bct tin (I4/mmm), initial space group: Immm | MACE-MPA-0 (machine-learned potential) | total energy relative to the beta-tin structure: 33.41 meV per atom